DFT results

S2 Se3 Te2 Zn7 [R3m] by HSE06 -> formation energy per atom -0.78 eV atom⁻¹